DFT results

Within RPBE, hexagonal Ag₂O is found to have a density of states within about 0.2 eV of the Fermi energy of 0.633 states/eV per atom and an average band velocity magnitude at EF of 3.809 10⁵ m/s.

Within DFT-PBEsol, Ba2N (space group R-3m) is found to have a density of states within about 0.2 eV of the Fermi energy of 0.670 states/eV per atom, an average band velocity magnitude at EF of 2.784 10⁵ m/s, a ħω_p (directional average) of 2.228 eV, a ħω_p,ab of 2.619 eV, an intraband plasma energy for polarisation parallel to the c axis of 1.082 eV and a ρ0λ averaged over transport directions of 29.71 10⁻¹⁶ Ω m².

NiCuRu (space group P3m1) was studied in DFT-PBEsol, where its density of states within about 0.2 eV of the Fermi energy equals 1.139 states/eV per atom, its average band velocity magnitude at EF equals 3.079 10⁵ m/s, its arithmetic mean of the Voigt and Reuss shear moduli equals 104.2 GPa, its Hill Young's modulus EH equals 272.3 GPa, its elastic constant C11 equals 418.3 GPa and its elastic constant C12 equals 173.0 GPa.

AgCu₂Al (space group P6̄m2) (on the lattice of AgCu2Sn) was studied in DFT-PBEsol, where its density of states within about 0.2 eV of the Fermi energy equals 0.356 states/eV per atom, its ħω_p (directional average) equals 7.650 eV, its ħω_p,ab equals 7.883 eV, its intraband plasma energy for polarisation parallel to the c axis equals 7.162 eV, its ρ0λ averaged over transport directions equals 8.957 10⁻¹⁶ Ω m² and its (ρλ)_ab equals 8.459 10⁻¹⁶ Ω m².

YB₆ (space group Pm3̄m) was studied in DFT (LDA), where its density of states within about 0.2 eV of the Fermi energy equals 0.122 states/eV per atom.

Within DFT (LDA), Ba (space group Im3̄m) (at 4.5 GPa) is found to have a density of states within about 0.2 eV of the Fermi energy of 1.116 states/eV per atom and an average band velocity magnitude at EF of 4.637 10⁵ m/s.

Within revPBE, purple plague (AuAl2) (space group Fm-3m) is found to have a density of states within about 0.2 eV of the Fermi energy of 0.301 states/eV per atom and an average band velocity magnitude at EF of 11.22 10⁵ m/s.

Within PBEsol+SOC, B2 HfRu (space group Pm3̄m) is found to have a density of states within about 0.2 eV of the Fermi energy of 0.232 states/eV per atom and an average band velocity magnitude at EF of 7.165 10⁵ m/s.